First-principles data

formula; symmetry; system; theory; remark; Hf-177 isotropic HFCC [MHz]; axial hyperfine constant b of hafnium-177 with A∥ = a + 2b [MHz]
monoclinic HfO2; P21/c; interstitial Ta, charge +2, spin 1/2, about C1 symmetry, nucleus: Hf with 7 O at 2.11 to 2.24 Å and 1 Ta at 2.76 Å, 2.76 Å from the atom with the most spin; r²SCAN on HSE06 geometries; "hardly checked against measurements for such a metal; the isotropic part lacks core polarization"; 45.8; 9.11